{"formula": "bare m-HfO₂(-111) surface", "case": "N atom (in C2H6N; bonded to 2 C, and to Hf of the surface) of the adsorbed product of the step ZrCp(NMe2)3 → Zr(C5H5)(NMe2)2* + NMe2*, coverage 0.76 per nm²", "xc": "r2SCAN on r2SCAN+rVV10 geometries", "remark": "the product may have lower forms", "N Bader charge (ground state) [e]": -1.26, "Q_Bader of N (final state, incl. core-hole charge) [e]": -1.20, "gain in QTAIM electron population of the adsorbate due to the core hole (exaggerates the charge transfer)": 0.26}
{"formula": "wurtzite zinc monoxide", "case": "vanadium at the Zn position, net spin 0 μB at charge +3 and 1 μB at charge +2", "xc": "DD-r2SCAN", "remark": "such barriers missed their lab check, and real ones can be far lower", "nonradiative electron capture barrier in the Marcus approximation, charge state +3 before capture [eV]": 0.33, "classical activation energy for hole capture at charge +2, from the CC diagram [eV]": 0.01, "Marcus barrier for hole capture in charge state +2 [eV]": 0.01}